Simulation summary

Task: estimate the r2SCAN meta-GGA result for NdCo9Si4 [I4/mcm].
Answer: transport spin polarization (negative if minority spins dominate) 96 %, lowest Drude plasma frequency in any crystal direction 2.24 eV, largest principal plasma frequency 2.39 eV, ρλ figure of merit 29.0 10⁻¹⁶ Ω m², resistivity–mean free path product along the most favorable axis 26.9 10⁻¹⁶ Ω m² and resistivity × electron MFP, worst axis 30.2 10⁻¹⁶ Ω m²

Task: estimate the r2SCAN meta-GGA result for SrCu<sub>3</sub>Sb<sub>2</sub> [C2/m, #12].
Answer: transport spin polarization (negative if minority spins dominate) 0.00 %, lowest Drude plasma frequency in any crystal direction 1.92 eV, largest principal plasma frequency 3.91 eV, ρλ figure of merit 29.8 10⁻¹⁶ Ω m², resistivity–mean free path product along the most favorable axis 20.0 10⁻¹⁶ Ω m² and resistivity × electron MFP, worst axis 67.2 10⁻¹⁶ Ω m²

Task: estimate the r2SCAN meta-GGA result for Ti<sub>5</sub>VRh<sub>6</sub> [Immm, #71].
Answer: transport spin polarization (negative if minority spins dominate) 0.00 %, lowest Drude plasma frequency in any crystal direction 2.38 eV, largest principal plasma frequency 3.20 eV, ρλ figure of merit 19.4 10⁻¹⁶ Ω m², resistivity–mean free path product along the most favorable axis 13.2 10⁻¹⁶ Ω m² and resistivity × electron MFP, worst axis 28.6 10⁻¹⁶ Ω m²

Task: estimate the r2SCAN meta-GGA result for Mg<sub>3</sub>Ta<sub>2</sub>Al<sub>18</sub> [Fd-3m, #227].
Answer: transport spin polarization (negative if minority spins dominate) 0.00 %, lowest Drude plasma frequency in any crystal direction 2.38 eV, largest principal plasma frequency 2.38 eV, ρλ figure of merit 33.1 10⁻¹⁶ Ω m², resistivity–mean free path product along the most favorable axis 33.1 10⁻¹⁶ Ω m² and resistivity × electron MFP, worst axis 33.1 10⁻¹⁶ Ω m²

Task: estimate the r2SCAN meta-GGA result for Mn<sub>3</sub>Al<sub>2</sub>Ge [P4/mmm, #123].
Answer: transport spin polarization (negative if minority spins dominate) 0.00 %, lowest Drude plasma frequency in any crystal direction 2.79 eV, largest principal plasma frequency 3.76 eV, ρλ figure of merit 16.9 10⁻¹⁶ Ω m², resistivity–mean free path product along the most favorable axis 14.8 10⁻¹⁶ Ω m² and resistivity × electron MFP, worst axis 24.0 10⁻¹⁶ Ω m²

Q: What does r2SCAN meta-GGA give for LaNi2Al3 [Cmcm]?
A: The transport spin polarization (negative if minority spins dominate) is 0.00 %, the lowest Drude plasma frequency in any crystal direction is 2.89 eV, the largest principal plasma frequency is 3.76 eV, the ρλ figure of merit is 20.7 10⁻¹⁶ Ω m², the resistivity–mean free path product along the most favorable axis is 15.9 10⁻¹⁶ Ω m² and the resistivity × electron MFP, worst axis is 25.0 10⁻¹⁶ Ω m².

Task: estimate the r2SCAN meta-GGA result for YCo3Ga2 [P6/mmm].
Answer: transport spin polarization (negative if minority spins dominate) 0.00 %, lowest Drude plasma frequency in any crystal direction 1.65 eV, largest principal plasma frequency 2.01 eV, ρλ figure of merit 31.0 10⁻¹⁶ Ω m², resistivity–mean free path product along the most favorable axis 25.8 10⁻¹⁶ Ω m² and resistivity × electron MFP, worst axis 34.5 10⁻¹⁶ Ω m²

Task: estimate the r2SCAN meta-GGA result for BaRhAl4 [Pmma].
Answer: transport spin polarization (negative if minority spins dominate) 0.00 %, lowest Drude plasma frequency in any crystal direction 2.93 eV, largest principal plasma frequency 4.05 eV, ρλ figure of merit 24.4 10⁻¹⁶ Ω m², resistivity–mean free path product along the most favorable axis 18.8 10⁻¹⁶ Ω m² and resistivity × electron MFP, worst axis 29.2 10⁻¹⁶ Ω m²

Task: estimate the r2SCAN meta-GGA result for YCoAl<sub>2</sub> [Cmcm, #63].
Answer: transport spin polarization (negative if minority spins dominate) 0.00 %, lowest Drude plasma frequency in any crystal direction 2.94 eV, largest principal plasma frequency 4.21 eV, ρλ figure of merit 13.7 10⁻¹⁶ Ω m², resistivity–mean free path product along the most favorable axis 10.6 10⁻¹⁶ Ω m² and resistivity × electron MFP, worst axis 19.4 10⁻¹⁶ Ω m²

Q: What does r2SCAN meta-GGA give for CsCl-type IrGa [Pm-3m, #221]?
A: The transport spin polarization (negative if minority spins dominate) is 0.00 %, the lowest Drude plasma frequency in any crystal direction is 4.84 eV, the largest principal plasma frequency is 4.84 eV, the ρλ figure of merit is 18.9 10⁻¹⁶ Ω m², the resistivity–mean free path product along the most favorable axis is 18.9 10⁻¹⁶ Ω m² and the resistivity × electron MFP, worst axis is 18.9 10⁻¹⁶ Ω m².

Task: estimate the r2SCAN meta-GGA result for Er3NiCu2Al3 [P-62m].
Answer: transport spin polarization (negative if minority spins dominate) 0.00 %, lowest Drude plasma frequency in any crystal direction 3.78 eV, largest principal plasma frequency 4.56 eV, ρλ figure of merit 13.1 10⁻¹⁶ Ω m², resistivity–mean free path product along the most favorable axis 9.8 10⁻¹⁶ Ω m² and resistivity × electron MFP, worst axis 15.8 10⁻¹⁶ Ω m²

Q: What does r2SCAN meta-GGA give for MnP-type NiSi [Pnma]?
A: The transport spin polarization (negative if minority spins dominate) is 0.00 %, the lowest Drude plasma frequency in any crystal direction is 5.06 eV, the largest principal plasma frequency is 5.71 eV, the ρλ figure of merit is 12.9 10⁻¹⁶ Ω m², the resistivity–mean free path product along the most favorable axis is 10.9 10⁻¹⁶ Ω m² and the resistivity × electron MFP, worst axis is 15.2 10⁻¹⁶ Ω m².

Q: What does r2SCAN meta-GGA give for Rh2MnSb [I4/mmm]?
A: The transport spin polarization (negative if minority spins dominate) is 29 %, the lowest Drude plasma frequency in any crystal direction is 4.09 eV, the largest principal plasma frequency is 7.47 eV, the ρλ figure of merit is 12.8 10⁻¹⁶ Ω m², the resistivity–mean free path product along the most favorable axis is 6.7 10⁻¹⁶ Ω m² and the resistivity × electron MFP, worst axis is 23.8 10⁻¹⁶ Ω m².

Q: What does r2SCAN meta-GGA give for Ti<sub>2</sub>Nb<sub>5</sub>Mo<sub>4</sub> [C2/m, #12]?
A: The transport spin polarization (negative if minority spins dominate) is 0.00 %, the lowest Drude plasma frequency in any crystal direction is 4.60 eV, the largest principal plasma frequency is 6.34 eV, the ρλ figure of merit is 7.6 10⁻¹⁶ Ω m², the resistivity–mean free path product along the most favorable axis is 5.4 10⁻¹⁶ Ω m² and the resistivity × electron MFP, worst axis is 10.3 10⁻¹⁶ Ω m².

Q: What does r2SCAN meta-GGA give for NdCu₄Si₂ [P4₂/mnm]?
A: The transport spin polarization (negative if minority spins dominate) is 0.00 %, the lowest Drude plasma frequency in any crystal direction is 3.44 eV, the largest principal plasma frequency is 4.90 eV, the ρλ figure of merit is 17.0 10⁻¹⁶ Ω m², the resistivity–mean free path product along the most favorable axis is 11.7 10⁻¹⁶ Ω m² and the resistivity × electron MFP, worst axis is 22.1 10⁻¹⁶ Ω m².

Q: What does r2SCAN meta-GGA give for MnAl<sub>4</sub> [I4/m, #87]?
A: The transport spin polarization (negative if minority spins dominate) is 0.00 %, the lowest Drude plasma frequency in any crystal direction is 3.66 eV, the largest principal plasma frequency is 4.39 eV, the ρλ figure of merit is 15.0 10⁻¹⁶ Ω m², the resistivity–mean free path product along the most favorable axis is 12.1 10⁻¹⁶ Ω m² and the resistivity × electron MFP, worst axis is 17.0 10⁻¹⁶ Ω m².

Task: estimate the r2SCAN meta-GGA result for Ni<sub>3</sub>Si<sub>2</sub> [Cmcm, #63].
Answer: transport spin polarization (negative if minority spins dominate) 0.00 %, lowest Drude plasma frequency in any crystal direction 1.72 eV, largest principal plasma frequency 2.45 eV, ρλ figure of merit 29.6 10⁻¹⁶ Ω m², resistivity–mean free path product along the most favorable axis 24.8 10⁻¹⁶ Ω m² and resistivity × electron MFP, worst axis 42.6 10⁻¹⁶ Ω m²

Task: estimate the r2SCAN meta-GGA result for Ir<sub>4</sub>Zn<sub>3</sub>Si [Im-3m, #229].
Answer: transport spin polarization (negative if minority spins dominate) 0.00 %, lowest Drude plasma frequency in any crystal direction 6.02 eV, largest principal plasma frequency 6.02 eV, ρλ figure of merit 12.2 10⁻¹⁶ Ω m², resistivity–mean free path product along the most favorable axis 12.2 10⁻¹⁶ Ω m² and resistivity × electron MFP, worst axis 12.2 10⁻¹⁶ Ω m²

Task: estimate the r2SCAN meta-GGA result for MnIr<sub>4</sub> [I4/m, #87].
Answer: transport spin polarization (negative if minority spins dominate) 0.00 %, lowest Drude plasma frequency in any crystal direction 3.70 eV, largest principal plasma frequency 4.12 eV, ρλ figure of merit 11.6 10⁻¹⁶ Ω m², resistivity–mean free path product along the most favorable axis 9.7 10⁻¹⁶ Ω m² and resistivity × electron MFP, worst axis 12.8 10⁻¹⁶ Ω m²

Q: What does r2SCAN meta-GGA give for Rh<sub>4</sub>Ga<sub>3</sub>Si [R3, #146]?
A: The transport spin polarization (negative if minority spins dominate) is 0.00 %, the lowest Drude plasma frequency in any crystal direction is 3.81 eV, the largest principal plasma frequency is 3.85 eV, the ρλ figure of merit is 14.3 10⁻¹⁶ Ω m², the resistivity–mean free path product along the most favorable axis is 14.2 10⁻¹⁶ Ω m² and the resistivity × electron MFP, worst axis is 14.4 10⁻¹⁶ Ω m².

Task: estimate the r2SCAN meta-GGA result for ZnAl<sub>2</sub> [P-3m1, #164].
Answer: transport spin polarization (negative if minority spins dominate) 0.00 %, lowest Drude plasma frequency in any crystal direction 10.83 eV, largest principal plasma frequency 11.57 eV, ρλ figure of merit 6.1 10⁻¹⁶ Ω m², resistivity–mean free path product along the most favorable axis 5.8 10⁻¹⁶ Ω m² and resistivity × electron MFP, worst axis 6.3 10⁻¹⁶ Ω m²

Q: What does r2SCAN meta-GGA give for NbCo<sub>6</sub>Al<sub>5</sub> [Cmmm, #65]?
A: The transport spin polarization (negative if minority spins dominate) is 0.00 %, the lowest Drude plasma frequency in any crystal direction is 1.53 eV, the largest principal plasma frequency is 4.55 eV, the ρλ figure of merit is 16.9 10⁻¹⁶ Ω m², the resistivity–mean free path product along the most favorable axis is 11.8 10⁻¹⁶ Ω m² and the resistivity × electron MFP, worst axis is 79.5 10⁻¹⁶ Ω m².

Task: estimate the r2SCAN meta-GGA result for BaCu9Ge4 [I4/mcm].
Answer: transport spin polarization (negative if minority spins dominate) 0.00 %, lowest Drude plasma frequency in any crystal direction 2.99 eV, largest principal plasma frequency 3.40 eV, ρλ figure of merit 28.0 10⁻¹⁶ Ω m², resistivity–mean free path product along the most favorable axis 25.2 10⁻¹⁶ Ω m² and resistivity × electron MFP, worst axis 36.3 10⁻¹⁶ Ω m²

Task: estimate the r2SCAN meta-GGA result for Ti<sub>2</sub>Ni<sub>3</sub>Be [P6<sub>3</sub>/mmc, #194].
Answer: transport spin polarization (negative if minority spins dominate) -31 %, lowest Drude plasma frequency in any crystal direction 3.21 eV, largest principal plasma frequency 4.28 eV, ρλ figure of merit 10.7 10⁻¹⁶ Ω m², resistivity–mean free path product along the most favorable axis 8.0 10⁻¹⁶ Ω m² and resistivity × electron MFP, worst axis 12.8 10⁻¹⁶ Ω m²